crystal & space group & system & method & energy of the cheapest swap of two unlike atoms [eV] \\
\hline
Cu$_2$HgSnSe$_3$S & Cm & - & r2SCAN+rVV10 & 0.16 \\
AgZnInSe$_3$ & I$\bar{4}$2d & elements: metals & r2SCAN+rVV10 & 0.09 \\
Cu$_{11}$Sb$_3$ & Amm2 & - & DFT-r2SCAN & 0.59 \\
La$_2$RhSi & Amm2 & - & DFT-r2SCAN & 0.09 \\
YAsS & Pnma & - & r2SCAN+rVV10 & 5.06 \\
AgCd$_2$InSe$_4$ & I$\bar{4}$2m & - & r2SCAN+rVV10 & 0.24 \\
SrTe$_2$ & I4/mcm & - & r2SCAN+rVV10 & 3.63 \\
Au$_{12}$ZnIn$_3$ & Pmm2 & - & DFT-r2SCAN & -0.01 \\
HgIn2S4 & Fd-3m & - & r2SCAN+rVV10 & 0.79 \\
Re$_3$Ni & P6$_3$/mmc & - & r2SCAN+rVV10 & 1.77 \\
defect chalcopyrite ZnAl$_2$Te$_4$ & - & - & r2SCAN+rVV10 & 0.30 \\
Gd$_2$LuNi$_9$ & R$\bar{3}$m & - & DFT-r2SCAN & -0.18 \\